amorphous Ni73Y22Ta5; r²SCAN (remark: a learned potential made the glass); volumetric mass density 8.114 g cm⁻³; CN_avg 11.7; mean bond length 2.712 Å; ΔE_form -0.208 eV atom⁻¹